Calculated properties

formula & case & method & remark & harmonic freq. (intensity-weighted avg.) [1/cm] \\
\hline
Q³ α-cristobalite SiO$_2$(101) surface (4.9 SiOH nm⁻²) & band of the O-H stretch of weakly hydrogen-bonded OH bonded to Si (the lower in wavenumber of 2 such; 3 modes per cell) at the reacting site before the step O-H* + Si(nPr)(OMe)3 → O-Si(nPr)(OMe)2* + MeOH, 1.6 nm² supercell & rev-vdW-DF2 & such values missed their lab check in r2SCAN+rVV10 & 3538 \\